DFT results

PET-MAD-S 1.6 (machine-learned potential) gives chlorine on the fluorine site in ReO3-type scandium fluoride (1 out of 24) a substitutional energy of 2.87 eV.